According to HSE06 + one-dimensional multiphonon theory, N on O's site next to a vacancy of O in InGaZnO4 (space group P2/m) (with its cations ordered, on the O site with 2 Ga + 2 Zn neighbours at a mean 1.99 Å and the O site with 2 Ga + 2 Zn neighbours at a mean 1.99 Å, net spin 1 μB at charge +2 and 0 μB at charge +1, in a metastable form at charge +2) (remark: the pair isn't bound at some charges; such values missed their lab check badly, and real capture can be far faster) has a direct multiphonon hole capture cross-section at 300 K, charge state +1 of 1.4e-18 cm², a direct multiphonon hole capture cross-section at 150 K, charge state +1 of 1.4e-19 cm², a direct multiphonon hole capture cross-section at 450 K, charge state +1 of 4.2e-18 cm², a hole capture coefficient C<sub>p</sub> at 300 K by direct multiphonon capture, initial charge state +1 of 1.2e-11 cm³/s and an activation energy of the hole capture cross section near 300 K for charge state +1 of 0.08 eV.